Computed values

Crystal; Space group; System; Method; Remark; Heat of formation [eV/atom]
CdLa2MnO6; R3; R3 atomic arrangement with 57% mixed pairs; DFT (r2SCAN); -; -2.71
CoNiSi2; P21; -; LAK; doubtful: it includes the strain energy of another functional's geometry; -0.27